formula, space group, functional, total DOS at the Fermi energy calculated with SOC [per eV per atom]
AlHfMo, Amm2, DFT (r2SCAN), 0.76